Simulation summary

Q: What does DFT-r2SCAN give for the (11-20) face of rhombohedral CaLa2Ir [R-3m] (film 6.2 angstroms in thickness)?
A: The work function is 2.8 eV.

Q: What does r2SCAN+SOC give for the (100) face of tetragonal PdCu3 [I4/mmm] (film 3.7 angstroms in thickness) (remark: doubtful: it includes the strain energy of another functional's geometry)?
A: The surface energy is 1.7 J/m2.